DFT results

compound	symmetry	method	remark	result
Ge13SiC2	P1	r2SCAN	-	lattice constant a 3.805 angstrom; length of lattice vector b 6.612 angstrom; unit cell dimension c 13.00 angstrom
SrCaRu4Ga10	C2/m, #12	PBEsol	doubtful: the cell and its end members may not have kept one structure	mixing enthalpy with respect to Immm SrRu2Ga5 and Immm CaRu2Ga5 -2.301 meV atom⁻¹